{"compound": "cubic yttria", "space_group": "Ia3̄", "system": "H–Ca defect pair (Hᵢ–Ca_Y)", "method": "HSE06", "metastable transition level above valence band (0/-1) [eV]": 5.63, "metastable transition level below conduction band (0/-1) [eV]": 0.02, "metastable transition level above valence band (-1/-2) [eV]": 2.10, "metastable transition level below conduction band (-1/-2) [eV]": 3.56}
{"compound": "m-zirconium dioxide", "system": "N–Ga defect pair (NO–GaZr)", "method": "r2SCAN", "remark": "Ga_Zr–N_O(+6) may not be converged", "metastable transition level above valence band (+6/+5) [eV]": 0.24}
{"compound": "ferroelectric orthorhombic hafnia", "system": "vacancy–Ti defect pair (VHf–TiHf)", "method": "HSE06", "remark": "Ti_Hf–v_Hf(+2) can rearrange into a lower defect; the host may rearrange around Ti_Hf–v_Hf(+2); Ti_Hf–v_Hf can rearrange into a lower defect", "metastable transition level above valence band (+2/+1) [eV]": 0.77, "metastable transition level below conduction band (+2/+1) [eV]": 5.32}
{"compound": "hafnon (hafnium silicate)", "system": "oxygen divacancy (VO–VO)", "method": "HSE06", "metastable transition level above valence band (+4/+3) [eV]": 4.35, "metastable transition level below conduction band (+4/+3) [eV]": 2.89, "metastable transition level above valence band (+3/+2) [eV]": 2.27, "metastable transition level below conduction band (+3/+2) [eV]": 4.97, "metastable transition level above valence band (0/-1) [eV]": 6.17, "metastable transition level below conduction band (0/-1) [eV]": 1.07}